First-principles data

formula, case, theory, remark, result
adlayer of vtms on Al/Cu-terminated η2-CuAl(001) (axes b < c < a), "1.23 nm² cell, vtms: vinyltrimethylsilane, SiC5H12", optB88-vdW//rev-vdW-DF2, not checked against measurements, mean adsorption energy per adsorbate at 0.8 per nm² (negative values mean binding) -1.82 eV; mean adsorption energy per adsorbate at 1.6 per nm² (negative values mean binding) -1.86 eV; mean adsorption energy per adsorbate at 2.4 per nm² (negative values mean binding) -1.80 eV; mean adsorption energy per adsorbate at 3.2 per nm² (negative values mean binding) -1.43 eV
an adlayer of chd on Rh(100), "1.16 nm² cell, chd: 1,3-cyclohexadiene", r2SCAN+rVV10//rev-vdW-DF2, not checked against measurements, mean adsorption energy per adsorbate at 0.9 per nm² (negative values mean binding) -3.12 eV; mean adsorption energy per adsorbate at 1.7 per nm² (negative values mean binding) -3.02 eV; mean adsorption energy per adsorbate at 3.4 per nm² (negative values mean binding) -2.38 eV
an adlayer of AlCl on Al-terminated Ni2Al3(10-11), 1.21 nm² cell, r2SCAN+rVV10//rev-vdW-DF2, not checked against measurements, mean adsorption energy per adsorbate at 0.8 per nm² (negative values mean binding) -2.60 eV; mean adsorption energy per adsorbate at 5.8 per nm² (negative values mean binding) -2.54 eV; mean adsorption energy per adsorbate at 8.3 per nm² (negative values mean binding) -2.42 eV; mean adsorption energy per adsorbate at 9.9 per nm² (negative values mean binding) -2.32 eV